Calculated properties

1. HfZrO4 (P21), Rh on Hf's site, an ordered alloy: DFT (r2SCAN) QTAIM charge of the Rh atom with the defect in the +3 charge state 1.93 e, QTAIM charge of the Rh atom with the defect in the +2 charge state 1.96 e, QTAIM charge of the Rh atom with the defect in the +1 charge state 1.83 e, QTAIM charge of the Rh atom with the defect in the 0 charge state 1.66 e, QTAIM charge of the Rh atom with the defect in the -1 charge state 1.39 e, QTAIM charge of the Rh atom with the defect in the -2 charge state 1.07 e
2. InAlP₂ (P-4m2), rhodium replacing aluminum (Rh_Al): DFT (r2SCAN) QTAIM charge of the Rh atom with the defect in the +2 charge state 0.03 e, QTAIM charge of the Rh atom with the defect in the +1 charge state 0.05 e
3. MgZnO₂ (Pmc2₁), rhodium replacing zinc (Rh_Zn), alloy with ordered site occupancies: DFT (r2SCAN) QTAIM charge of the Rh atom with the defect in the +3 charge state 1.70 e, QTAIM charge of the Rh atom with the defect in the +2 charge state 1.51 e, QTAIM charge of the Rh atom with the defect in the +1 charge state 1.27 e, QTAIM charge of the Rh atom with the defect in the 0 charge state 0.95 e